First-principles data

At the r2SCAN+SOC level, Hf2Si in No. 140 (structure optimized with r2SCAN) shows a mean Fermi velocity vF of 5.22 ×10⁵ m/s. According to r2SCAN, an O atom (bonded to 1 Ga and 3 Zn; 2.85 Å from the defect) (the higher in coupling of 2 such) at an O vacancy holding two H (charge +2; as one H on metal and a hydroxyl; the missing O was bonded to 2 Ga and 1 Zn; nearest metals Ga at 1.8 Å, Ga at 1.9 Å, Zn at 2.3 Å, Zn at 2.7 Å and Zn at 3.6 Å) in gallium zinc oxide (amorphous, 1 Ga per 2 Zn) (remark: such values missed their lab check; a learned potential made the glass) has an electric quadrupole coupling constant C_Q of the O-17 nucleus of 3.72 MHz and a quadrupolar asymmetry parameter ηQ of 0.17. According to r2SCAN, the Ti(i) defect in sphalerite ZnSe (remark: the spin is unsure; a lower state may be missing) has a Ti local moment for q = +1 (PAW sphere) of 1.96 μB. At the r2SCAN-D4//ωB97X-D3(BJ) level, the gas-phase dissociative electron attachment e⁻ + GaCl2(OSiMe3) → GaCl2⁻ + OSiMe3 (remark: not checked against measurements) shows a thermodynamic energy threshold E_thr at 0 K of 1.27 eV. At the r2SCAN level, the Cu(i) defect in W2C in No. 162 shows a partial charge on copper from Bader analysis of -0.28 e, a magnetic moment on the Cu atom of 0.0 μB, a relaxation volume of 10.0 Å3, a minimum Cu-C distance of 2.22 Å and a minimum Cu-W distance of 2.42 Å. According to r2SCAN, the C(Si)-C(N) associate in beta-Si3N4 in No. 176 (charge +3, on the N site with 3 Si at 1.73 to 1.74 Å, atom: C with 2 N at 1.35 to 1.36 Å and 1 C at 1.46 Å, part of the defect) has a net Bader charge on C in the ground state of 1.19 e. According to optB86b-vdW on r2SCAN geometries, the Ti(Rh) defect in Rh in No. 225 (remark: not checked against measurements) has a solution energy of Ti relative to bulk Ti of -2.45 eV. According to PBEsol, polar orthorhombic (Pca21) Hf0.5Zr0.5O2 with Sn on 18.8% of the cation sites (stress-free, one quasi-random Hf13Zr13Sn6O64 cell) (remark: not checked against measurements; uncertain, as one strain is very soft) has a Hill bulk modulus, BH of 155 GPa and a shear modulus G (VRH) of 94 GPa. At the HSE06 level, Na migration by the interstitial mechanism in monoclinic HfO2 in P21/c (path: the lowest for long-range travel within one plane, charge +1) (remark: a rival form or path lies close; not checked against measurements) shows a lowest eigenvalue of the saddle-point elastic dipole tensor relative to the orientation-averaged ground state (positive for lattice expansion) of -5.2 eV, a ΔP2 (ΔP1 ≤ ΔP2 ≤ ΔP3), principal values of the saddle-point elastic dipole minus the orientation-averaged ground-state dipole, positive = expansive of 7.9 eV and a largest eigenvalue of ΔPij = Pij(saddle) − ⟨Pij(ground state)⟩ averaged over orientations (positive for lattice expansion) of 13.6 eV. At the transition-state theory on r2SCAN+rVV10 level, the etch step (*O)2SiF2 + COF2(g) → (*O)SiF3 + *OCOF (COF2 breaking the Si-O back bond; once the site has reacted with 1 HF) on amorphous SiO2 with a surface OH density of 4.1 nm⁻² (cleavage of the 1.61 Å bond of the Si initially coordinated by F at 1.57 and 1.58 Å and O at 1.59 and 1.61 Å, cell area 1.45 nm²) (remark: this method missed its lab check on barriers; one patch of a glass that a learned potential made; one site of one small amorphous model; the surface is metastable, as it has a lower form) shows a base-10 logarithm of the reaction rate in s⁻¹ per unoccupied site, starting from the gaseous reactant at 1 Torr and 25 °C of -21.1, a base-10 logarithm of the reaction rate in s⁻¹ per unoccupied site, starting from the gaseous reactant at 1 Torr and 250 °C of -11.9, a base-10 logarithm of the reaction rate in s⁻¹ per unoccupied site, starting from the gaseous reactant at 1 Torr and 600 °C of -6.8, a log10 of the rate constant in s⁻¹ for reaction from the adsorbed state at 25 °C of -18.9, a log10 of the rate constant in s⁻¹ for reaction from the adsorbed state at 250 °C of -6.1 and a log10 of the rate constant in s⁻¹ for reaction from the adsorbed state at 600 °C of 0.7. According to r2SCAN+rVV10, perovskite BaTiO3 with 1 Y for Ti and 1 Nb for Ti in 8 formula units (lowest arrangement found, stress-free, space group Cm) (remark: not checked against measurements) has an effective CN of Ti atoms of 4.6, a largest deviation of Ti from its ideal lattice site of 0.27 Å, a mean niobium–ligand distance of 1.975 Å, a d_min of Nb bonds of 1.916 Å, an effective CN of Nb atoms of 5.6 and a largest deviation of Nb from its ideal lattice site of 0.14 Å. At the r2SCAN level, an O atom (bonded to 2 Ga and 1 Zn; 3.50 Å from the defect) at an O vacancy (charge 0; the missing O was bonded to 2 Ga and 1 Zn; nearest metals Ga at 1.6 Å, Ga at 1.8 Å, Zn at 2.5 Å, Ga at 3.0 Å and Ga at 3.3 Å) in gallium zinc oxide (amorphous, 5 Ga per 1 Zn) (remark: such values missed their lab check; a learned potential made the glass) shows an electric quadrupole coupling constant C_Q of the O-17 nucleus of 5.25 MHz and a quadrupolar asymmetry parameter ηQ of 0.39. According to r2SCAN-D4//ωB97X-D3(BJ), the gas-phase dissociative electron attachment e⁻ + Hdmpd → CH3CCHC(CH2)CH3⁻ + CH3 (parent molecule: 2,4-dimethyl-1,3-pentadiene) (remark: not checked against measurements) has a thermodynamic energy threshold E_thr at 0 K of 2.82 eV. At the r2SCAN level, an In atom (with a share of the trapped electrons; neighbours O at 2.20, 2.25, 2.26 and 2.35 Å; nearest metal Zn at 2.76 Å; 1.75 Å from the defect) at an O vacancy (charge 0; the missing O was bonded to 1 In, 1 Ga and 1 Zn; nearest metals In at 1.8 Å, Zn at 1.9 Å, Ga at 2.3 Å, In at 2.9 Å and In at 3.5 Å) in glassy InGaZnO4 (remark: such values missed their lab check, which had only other elements; a learned potential made the glass) shows a C_Q (e²qQ/h) of ¹¹⁵In of -235 MHz and a quadrupolar asymmetry parameter ηQ of 0.31. At the RPBE//rev-vdW-DF2 level, the Al(CH3)2 + CuI → Al(CH3)2I + Cu reaction with all species adsorbed on Al-terminated θ-CuAl2(001) (remark: this method puts whole depositions too far uphill; the surface itself rearranges) shows a ΔE of reaction with adsorbates at infinite separation of 0.06 eV. According to HSE06, the Li(i) defect in ZrO2 in No. 29 (Δμi = 0 for all elements, relative to the elemental phases) (remark: a lower state may be missing; not checked against measurements) has a defect formation energy at mid-gap of -0.70 eV, an energetically most favorable charge state, Fermi level halfway between VBM and CBM of 1 e, a ΔEf(q = +1) with the Fermi energy at the VBM of -3.47 eV and a ΔEf(q = 0) with the Fermi energy at the VBM of 1.52 eV. According to ωB97M-V/SMD//B3LYP-D4, the first transition state in the aqueous cleavage of the Si-O bond of Si(CH2Cl)(OH)2-OSiH3 (a cluster model of a low-k film or a silane's monolayer) by H3PO4 (3 further explicit waters, etchant at 1 mol/L, associative path; at this point: Si-O forms) has a WBI of the Si–O bond to the leaving group of 0.72, an IAO-derived charge of the silicon center of 1.79 e, a net atomic charge of the leaving O from IAO population analysis of -1.01 e and a Wiberg index of the developing Si···O bond of 0.25. At the HSE06 on r2SCAN geometries level, an O atom (bonded to 3 Ga; 2.68 Å from the defect) at interstitial H (charge +1; as a hydroxyl; nearest metals Ga at 2.6 Å, Zn at 2.6 Å, Ga at 2.6 Å, Ga at 2.9 Å and Ga at 3.3 Å) in amorphous In-Ga-Zn oxide (In:Ga:Zn = 2:3:1) (remark: such values missed their lab check; a learned potential made the glass) shows an electric quadrupole coupling constant C_Q of the O-17 nucleus of 5.83 MHz. According to r2SCAN+SOC, BaPtP in P213 (r2SCAN structure) has a ρλ at constant λ of 59.0 ×10⁻¹⁶ Ω m². According to r2SCAN, polar orthorhombic (Pca21) ZrO2 with Co on 9.38% of the cation sites and compensating vacancies on 4.69% of the O sites (stress-free, one quasi-random Zr29Co3O61 cell, single domain, axis 1 the long one and 3 along the polarization as counted from fluorite) (remark: not checked against measurements) has a piezoelectric charge coefficient (d33) of -0.5 pm/V, a piezoelectric charge coefficient (d31) of -0.7 pm/V, a piezoelectric charge coefficient (d32) of -2.8 pm/V, a piezoelectric charge coefficient (d15) of -1.2 pm/V, a piezoelectric charge coefficient (d24) of 10.0 pm/V and a d33,f of a substrate-clamped film along the c axis of -1.79 pm/V. According to ωB97M-V//ωB97X-D3(BJ), the gas-phase dissociation Rh(NMe2)⁻ → Rh⁻ + NMe2 (remark: not checked against measurements; spin-contaminated; an atom's spin-orbit lowering may be too small) has a dissociation energy at 0 K of 1.91 eV. At the rev-vdW-DF2 level, CH3CHC_ads on ruthenium (10-15) shows an adsorbate net charge from Bader charge analysis of -0.63 e, a Δφ on adsorption at 1.35 nm² per adsorbate of -0.36 eV and an upper end of the adsorbate's harmonic vibrational spectrum of 3039 cm-1. At the RPBE//rev-vdW-DF2 level, the reaction SiH* → H* + Si* on Si-terminated hexagonal MoSi2(10-11) shows an energy barrier for the surface reaction from the adsorbed initial state of 0.63 eV. At the HSE06 on r2SCAN geometries level, a Zn atom (neighbours O at 1.96, 1.97, 1.99 and 2.03 Å; nearest metal Zn at 2.63 Å; 2.59 Å from the defect) at interstitial H (charge +1; as a hydroxyl; nearest metals Zn at 2.4 Å, Zn at 2.6 Å, Zn at 2.6 Å, Zn at 2.6 Å and Zn at 2.7 Å) in gallium zinc oxide (amorphous, 1 Ga per 5 Zn) (remark: such values missed their lab check; a learned potential made the glass) shows a ⁶⁷Zn quadrupole coupling C_Q (eQV_zz/h) of 14.5 MHz and a quadrupolar asymmetry parameter ηQ of 0.14. According to transition-state theory on r2SCAN+rVV10, tetrakis(dimethylamido)hafnium adsorbed on a full inhibitor layer of (dimethylamino)trimethylsilane (bound by SiMe3(NMe2) + H* → SiC3H9* + C2H7N; 2.7 per nm²) on amorphous Al2O3 with 7.2 OH/nm² (1.11 nm² surface unit cell) (remark: not checked against measurements; one patch of a glass that a learned potential made; the slab has a lower form; with estimated vibrations) has a molecular desorption activation energy from the local Arrhenius slope at 250 °C of 0.69 eV, a log10 of the prefactor of molecular desorption in s⁻¹ at 250 °C of 19.1, a 150 °C rate constant for desorption as the intact molecule, as log10(k/s⁻¹) of 10.9 and a 250 °C rate constant for desorption as the intact molecule, as log10(k/s⁻¹) of 12.5. At the HISS + transition-state theory with r2SCAN prefactors level, interstitial H in amorphous In-Ga oxide (In:Ga = 1:1) (180-atom sample no. 7) (remark: a learned potential made the glass; the activation energy is too high, to judge by measurements) shows a lg(D / cm² s⁻¹) at 100 °C for q = +1 of -25.6, a lg(D / cm² s⁻¹) at 200 °C for q = +1 of -20.4, a lg(D / cm² s⁻¹) at 300 °C for q = +1 of -17.0 and a lg(D / cm² s⁻¹) at 400 °C for q = +1 of -14.6. At the PBE0-D3(BJ)/SMD//B3LYP-D4 level, the oxidation of the Si-Si bond in the silicon cluster model SiH2(OH)-SiH3 by H2O2 in aqueous solution (reactants plus 3 explicit H2O, etchant conc. 1 M, multistep oxidative route) (remark: this method missed its lab check) shows a G(reactant complex) − G(separated reactants) at 25 °C of 18.0 kJ/mol, a relative Gibbs free energy of TS1 (Si-O bond forming and 2 H transfers, 25 °C, separated reactants set to zero) of 68.9 kJ/mol, a free-energy difference at 25 °C (first intermediate, an adduct, minus separated reactants) of 67.1 kJ/mol, a free energy at 25 °C of the second activated complex (2 hydrogen transfers) relative to the sum of the individual reactant free energies of 67.9 kJ/mol, a Gibbs free energy of the second intermediate (adduct) relative to the separated reactants at 25 °C of 39.5 kJ/mol and a Gibbs energy of the third transition state relative to the separated reactants (Si-O forms, Si-Si breaks, O-O breaks and H transfer, 25 °C) of 74.0 kJ/mol. At the ωB97X-D3(BJ) level, vapor-phase BH3 addition to WOCl4 producing WH(BH2O)Cl4 shows a q_Hirshfeld(W) in the first reactant of 0.69 e, a d(B–H) of the reacting bond in the second reactant of 1.20 Å, a Mayer bond order of the second reactant's reacting boron–hydrogen bond of 0.98 and a Hirshfeld partial charge on the B atom of the second reactant of 0.18 e. According to HSE06, the N(i)-Sn(Si) associate in diamond cubic Si (charge 0, spin 1/2, about Cs symmetry, nucleus: Si with 3 Si at 2.34 to 2.37 Å and 1 Sn at 2.64 Å, 5.77 Å from the atom with the most spin) (remark: sensitive to the k-mesh) has an integrated spin magnetization in the atom's Voronoi volume of 0.080 electrons, a s-orbital spin population in the atom's PAW sphere of 0.011 electrons and a site-projected net spin of p character (PAW sphere) of 0.028 electrons. According to HSE06, Co on Be's site in wurtzite BeO in P63mc has a nearest-neighbour Co–O distance, charge state -2 of 1.91 Å, an off-centre displacement of the Co atom at charge -2 of 0.27 Å, a nearest-neighbour Co–O distance, charge state -3 of 1.86 Å and an off-centre displacement of the Co atom at charge -3 of 0.40 Å. At the transition-state theory on r2SCAN+rVV10 level, the reaction O-H* + HfCl4 → O-HfCl3* + HCl at a full inhibitor layer of acetylacetone (enol) (bound by Hacac + OH* → C5H7O2* + H2O; 2.0 per nm²), less one molecule per cell, on amorphous TiO2 with 4.1 OH per nm² (1.46 nm² cell, gas at 10 Pa) (remark: not checked against measurements; one patch of a glass that a learned potential made; with estimated vibrations) shows a log10 of the net rate per site in s⁻¹ at 150 °C, ignoring competing reactions of 3.8, a log10 of the net rate per site in s⁻¹ at 250 °C, ignoring competing reactions of 4.1 and a log10 of the net rate per site in s⁻¹ at 350 °C, ignoring competing reactions of 4.1. At the ωB97M-V//ωB97X-D3(BJ) level, the gas-phase dissociative ionization e⁻ + TaFCl3 → TaCl3⁺ + F + 2 e⁻ (remark: not checked against measurements) shows a thermodynamic energy threshold E_thr at 0 K of 13.49 eV.